a free-standing (0001) film of 7 cation layers cut from α (corundum, R-3c) Al2O3, indexed on a 4.8 × 4.8 × 13.0 Å cell, 2×2 cell, bare, doped with 2 N for O and 1 O vacancy per 78 Å² cell, dopants in the middle layers by PBEsol on r²SCAN+rVV10 geometries (remark: not checked against measurements) -> E_sol (NH3 in, H2O out) 4.379 eV per N, absolute change in vacuum-level offset upon doping 0.01 eV